Computed values

According to MEAM (force field), CoNi3Al4 (Im-3m, #229) has a mixing enthalpy with respect to Pm-3m NiAl and Pm-3m CoAl of 45.25 meV/atom.